Simulation summary

[PBE] ordered Ba0.5Ca0.5Al3.5Ga0.5 (P2): density = 3.208 g/cc, mean nearest-neighbour (NN) spacing = 2.808 Å, unit cell dimension a = 6.327 Å, b-axis lattice constant = 6.353 Å, unit cell dimension c = 6.430 Å, angle between the a and c axes of the conventional cell = 119.2 deg
[r2SCAN] CuPt-ordered Ga2AsSb (R3m), Sn substituting for Ga (next to 1 As and 3 Sb), 1 in 14: density of states within about 0.4 eV of the Fermi energy = 0.115 states/eV per atom
[PBEsol] ordered YSc0.5In0.5N2 (R-3m), (11-20) surface plane, 5.0 Å film (remark: doubtful: it includes the strain energy of another functional's geometry): γ_surf = 2.5 J/m^2
[PET-OMat-S (machine-learned potential)] HfZrNiP (P2_1/m): isotropic shear modulus μ (Hill approximation) = 87.76 GPa, polycrystalline Young's modulus (Hill) = 221.7 GPa, ν_VRH = 0.263, longitudinal sound velocity v_l (polycrystalline) = 5.489 km/s, transverse sound velocity v_t of the polycrystalline aggregate = 3.112 km/s, Debye temperature (elastic) = 404.9 K
[PBEsol] SnSi2 (I4_1/amd), (101) surface plane, 4.0 Å film, hydrogen-capped: slab thickness between the outermost non-H nuclei = 2.997 Å, shortest distance between non-H atoms = 2.326 Å
[PBE] C14 SrMg2 (P63/mmc): unit cell dimension a = 6.508 Å, unit cell dimension c = 10.25 Å, density = 2.406 g/cc, mean nearest-neighbour (NN) spacing = 3.351 Å, minimum atomic pair distance r_min = 3.180 Å [lab value: a = 6.43, c = 10.47 Å (C14 (MgZn2 type))]
[SevenNet-l3i5 (machine-learned potential)] Pd (Fm-3m), Ir substituting for Pd, 1 in 27: substitution energy = 0.5 eV
[PBE] MgZrO3 (magnesium zirconium trioxide) (R3c), (11-20) surface plane, 10.7 Å film: γ_surf = 1.4 J/m^2
[LDA] MoS2 (moly disulfide), Sb-on-S substitution (SbS) in a sheet, 12.5% Sb (remark: doubtful): net spin magnetic moment per cell = 0.001 μB, largest single-site spin moment (m_max) = 0.000 μB
[PBE] InSc2BN4 (Cm), (010) surface, 6.9 Å film (remark: doubtful: it includes the strain energy of another functional's geometry): γ_surf = 0.5 J/m^2
[HSE06@PBE] ordered W0.5Mo0.5Se2 (Cm), isolated sheet, 2 layers: E_vac − E_CBM = 3.5 eV
[PBE] post-perovskite calcium iridate: density of states within about 0.4 eV of the Fermi energy = 0.484 states/eV per atom, electron spin polarization in an energy window around E_F = -14.98 %, largest single-site spin moment (m_max) = 0.383 μB
[r2SCAN] TaVN2 (Cm), C-on-N substitution (C_{N}) (site 2 of 6), 8.33% C: density of states within about 0.4 eV of the Fermi energy = 0.175 states/eV per atom
[PBE+D3(BJ)] HfSnSe4 (P-3m1), neutral Hf vacancy (VHf), 24-atom cell, from the pure elements: formation energy E_f = 6.9 eV
[PBE] Mg2C2O3Se3 (C2): unit cell dimension a = 8.387 Å, b-axis lattice constant = 8.086 Å, unit cell dimension c = 6.069 Å
[revPBE+D3(BJ)] ordered Si0.25Ge0.75O2 (C2) (remark: doubtful: it includes the strain energy of another functional's geometry): enthalpy of formation = -1.8 eV atom⁻¹
[MACE-MPA-0 (machine-learned potential)] PtPdNi2Si2 (P3m1): isotropic shear modulus μ (Hill approximation) = 37.30 GPa, polycrystalline Young's modulus (Hill) = 102.7 GPa, elastic modulus C11 = 254.5 GPa, elastic modulus C12 = 164.8 GPa, elastic modulus C13 = 122.4 GPa, elastic modulus C33 = 117.3 GPa
[PBE] ordered GaP0.5As0.25Sb0.25 (P3m1), Hg-on-Ga substitution (HgGa) (next to 1 As and 3 P), 6.25% Hg: unit cell dimension a = 4.044 Å, unit cell dimension c = 13.50 Å, average distance from the dopant site to its 4 nearest neighbors = 2.566 Å, relative change in volume per atom = 0.797 %
[HSE06@PBE] ordered In0.5Al0.5P0.5As0.5 (C2): computed energy gap = 2.0 eV
[MACE-MPA-0 (machine-learned potential)] ordered SrHf0.5Zr0.5O3 (P2_1/c): lowest optical phonon frequency at Γ (imaginary shown as negative) = 88.81 cm^-1
[PET-OMat-S (machine-learned potential)] AgPt3Au2 (C2): transverse sound velocity v_t of the polycrystalline aggregate = 1.425 km/s, Debye temperature (elastic) = 188.2 K
[rSCAN] beta-gallium sesquioxide, (100) surface plane, 12.1 Å film (remark: doubtful: it includes the strain energy of another functional's geometry): γ_surf = 0.8 J/m^2
[PBE] Zr2CN (P4/mmm), Hf-on-Zr substitution (HfZr) (next to 6 C), 16.7% Hf: unit cell dimension a = 3.281 Å, unit cell dimension c = 13.96 Å, average distance from the dopant site to its 6 nearest neighbors = 2.333 Å, relative change in volume per atom = -0.634 %
[rev-vdW-DF2] YScPb (I4/mmm), (100) surface plane, 6.7 Å film (remark: doubtful: it includes the strain energy of another functional's geometry): γ_surf = 1.3 J/m^2